Simulation summary

* CaLu2ZrO6 (space group R3): GAM formation energy -2.97 eV/atom
* Fe-Pt-Zn compound Fe₂Pt₅Zn (space group I4/mmm), FM state: DFT-r2SCAN formation energy -0.37 eV/atom
* Zr₄C₃P (space group R3̄m): PET-OMat-S (machine-learned potential) formation energy -1.02 eV/atom
* GeSi₃C₃ (space group R3m): DFT-PBEsol formation energy 0.45 eV/atom
* cubic Laves phase Ru₂Np: PET-OMat-S (machine-learned potential) formation energy 0.02 eV/atom
* SnZnBeGeP₄ (space group Aem2): DFT-r2SCAN formation energy -0.24 eV/atom
* rubidium magnesium cadmium fluoride Rb₂MgCdF₆ (space group Fm3̄m): DFT-HSE06 formation energy -2.99 eV/atom
* Ta-W-Cu compound TaW₂Cu (space group Fm3̄m): DFT-r2SCAN formation energy 0.48 eV/atom
* Pd-Ag-Sn compound Pd₂AgSn (space group P4/mmm): WC formation energy -0.35 eV/atom
* Ga3InN2As2 (space group Pm): DFT-PBEsol formation energy -0.16 eV/atom
* tantalum tungsten selenide TaW₃Se₈ (space group Pmm2): optB88-vdW (remark: doubtful: it includes the strain energy of another functional's geometry) formation energy -0.59 eV/atom
* yttrium indium chloride YInCl₆ (space group C2/c): r2SCAN+D3(BJ) (remark: doubtful: it includes the strain energy of another functional's geometry) formation energy -2.04 eV/atom
* scandium tantalum cobalt silicide ScTaCoSi₂ (space group C2/m): DFT-PBEsol formation energy -0.78 eV/atom
* barium ruthenium zinc oxide Ba₂RuZnO₆ (space group Fm3̄m): WC (remark: not the ground state; doubtful: it includes the strain energy of another functional's geometry) formation energy -1.91 eV/atom
* SrAg4Ge3 (space group P4/mmm): PBEsol+D3(BJ) (remark: doubtful: it includes the strain energy of another functional's geometry) formation energy -0.16 eV/atom
* niobium molybdenum chromium nitride NbMo₂CrN₄ (space group P3m1), P3m1 atomic arrangement with 4% mixed pairs: SevenNet-0 (machine-learned potential) formation energy -0.54 eV/atom
* Ge₂Sn₄Se₅Te (space group P3m1): DFT-HSE06 (remark: doubtful: it includes the strain energy of another functional's geometry) formation energy -0.29 eV/atom
* CI3F3Si (space group C2/m): DFT (LDA) (remark: doubtful: it includes the strain energy of another functional's geometry) formation energy -1.22 eV/atom
* V-Au compound VAu (space group Pm3̄m): DFT-r2SCAN formation energy -0.01 eV/atom
* Li2ZnSiS2Te2 (space group C2): PET-MAD-S 1.6 (machine-learned potential) formation energy -0.89 eV/atom
* Y₈AsPS₄ (space group Amm2): DFT-r2SCAN formation energy -1.79 eV/atom
* AlAg₂BO₄ (space group I4̄): vdW-DF2 formation energy -1.96 eV/atom
* Ca2IrGaO6 (space group C2/m): WC (remark: doubtful: it includes the strain energy of another functional's geometry) formation energy -1.99 eV/atom
* ordered In₀.₈₇₅Al₀.₁₂₅P (space group Amm2): DFT-PBEsol formation energy -0.25 eV/atom
* tungsten vanadium oxide WV₃O₈ (space group Immm): DFT-r2SCAN formation energy -2.60 eV/atom
* CsUAuTe3 (space group Cmcm): TM (remark: doubtful: it includes the strain energy of another functional's geometry) formation energy -0.74 eV/atom
* cesium copper hafnium selenide Cs₂Cu₂HfSe₄ (space group C222): r2SCAN+rVV10 (remark: doubtful: it includes the strain energy of another functional's geometry) formation energy -1.17 eV/atom
* RbKP6 (space group P4/mcc): DFT-PBEsol formation energy 0.16 eV/atom
* CaTlSbCl₆ (space group P312): DFT (LDA) (remark: doubtful: it relaxed to a cell whose proportions differ from the given one's by over 8%) formation energy -1.56 eV/atom
* Zn₂CdHgTeSe₃ (space group Pm): SevenNet-0 (machine-learned potential) formation energy -0.49 eV/atom
* C₂₄H₂₀ClNO₂Se₂ (space group P1̄): HSE06+D3(BJ) formation energy -0.05 eV/atom
* Ac2SeH4 (space group R-3m): DFT-HSE06 formation energy -1.12 eV/atom